Q: What does rev-vdW-DF2 give for a 6-atom Zn cluster on monolayer 1T-SnS2 (lowest form found, unreacted with the surface) (remark: the same calculation in r2SCAN+rVV10 missed its lab check)?
A: The energy per atom relative to the bulk metal is 0.45 eV, the binding energy per atom against free atoms (positive if bound) is 0.65 eV, the energy to split into adsorbed clusters of 4 and 2 atoms is 0.08 eV and the energy to split into adsorbed clusters of 3 and 3 atoms is 0.23 eV.

Task: estimate the HSE06 on r²SCAN+rVV10 geometries result for Ga2Te3 (monolayer, structure type α-In2Se3) (octahedral-metal form with centred middle anion (AbCaB), at the polar phase's lattice) (remark: not checked against measurements; the polar form is unstable).
Answer: energy relative to the polar form 516.11 meV per 5-atom cell

Q: What does HSE06 + one-dimensional multiphonon theory give for a nearest-neighbor V_C–Si_C pair in 4H-SiC in P6_3mc, hexagonal (C(k) and C(k) sites, total magnetization 1 μ_B (q = -1) and 0 μ_B (q = -2)) (remark: the same atoms are lower as another defect; it has rearranged away from the named sites; the carrier changes its orbital on the way; one vibration describes it poorly; such values missed their lab check badly, and real capture can be far faster)?
A: The direct multiphonon capture cross-section at 300 K (electron capture at charge -1) is 1.4e-20 cm², the direct multiphonon capture cross-section at 450 K (electron capture at charge -1) is 6e-19 cm², the direct multiphonon capture coefficient at 300 K (electron capture at charge -1) is 2.7e-13 cm³/s and the activation energy of the capture cross-section near 300 K (electron capture at charge -1) is 0.29 eV.

Task: estimate the r²SCAN ΔSCF result for an O atom (of a hydroxyl; neighbours Zn at 1.92 Å (which has 3 O), Zn at 2.06 Å (4 O), Ga at 2.22 Å (6 O); H at 0.968 Å; 0.97 Å from the defect) at an O vacancy holding two H (charge +2; as one H on metal and a hydroxyl; the missing O was bonded to 1 In, 1 Ga and 2 Zn; nearest metals Zn at 1.9 Å, Zn at 2.0 Å, Ga at 2.2 Å, In at 2.4 Å and Ga at 3.5 Å) in non-crystalline In–Ga–Zn oxide with [In]:[Ga]:[Zn] = 1:4:1 (remark: a learned potential made the glass; the structure isn't a minimum in HSE06; without the cell's charged background, about 0.2 eV higher per unit of positive charge).
Answer: core-level O 1s binding-energy shift (relative to its element's mean in the defect-free film) 1.54 eV

Task: estimate the DFT-HSE06 result for substitutional N on an O site with added H near the amorphous Al2O3/amorphous InGaZnO4 interface (distance from interface 2 into the amorphous InGaZnO4: 6.6 Å) (remark: one site in one model; the passivant doesn't stay bonded at the defect; this method missed its lab check).
Answer: isotropic N-14 hyperfine coupling of the atom with the most spin (charge state +3) 30.5 MHz

Task: estimate the HSE06 on r²SCAN+rVV10 geometries result for MoSe2, 5 layers, AbA CaC AbA BcB CaC stacking (stacking listed bottom to top, anions in uppercase) (remark: not checked against measurements).
Answer: valence band maximum relative to the vacuum above (at Γ) -5.499 eV, share of the valence band maximum on layer 1 from the bottom 1 %, share of the valence band maximum on layer 2 from the bottom 9 %, share of the valence band maximum on layer 3 from the bottom 30 %, share of the valence band maximum on layer 4 from the bottom 44 % and share of the valence band maximum on layer 5 from the bottom 16 %

Task: estimate the PBEsol ΔSCF on HSE06 geometries result for a Si atom (bonded to 2 O at 1.61 to 1.68 Å, 1 N at 1.80 Å and 1 Si at 2.48 Å; 1.4 Å from the defect's centre; 0.8 Å into the amorphous SiO2 from the interface) at an O vacancy (charge 0; 1.4 Å into the amorphous SiO2 from the interface) in a stack of SiO2 on GaN(1-100) (remark: atoms' shifts narrowly missed their lab check; one small model of the interface; the frozen core made Si's shifts 12% too large in test molecules).
Answer: core-level Si 2p binding-energy shift (relative to the mean line inside the amorphous SiO2 without the defect) -1.27 eV, initial-state part of the Si 2p shift (relative to the mean line inside the amorphous SiO2 without the defect) -0.16 eV and final-state (screening) part of the Si 2p shift (relative to the mean line inside the amorphous SiO2 without the defect) -1.11 eV

Task: estimate the r²SCAN+rVV10 result for a gain peak (mostly the C-O stretch of O bonded to C and W; the lower in wavenumber of 2 such) in the infrared difference spectrum (after less before, reacting groups only, field normal to the surface, 20 cm-1 line width) of the step Ru(dmbd)(CO)3 → Ru(dmbd)(CO)2* + CO* (dmbd = 2,3-dimethylbutadiene) on bare W(110) surface (supercell cross-section 1.1 nm²) (remark: not checked against measurements; the product may have lower forms).
Answer: infrared intensity gained (per cell, as that of one line of the same height) 7.1 km/mol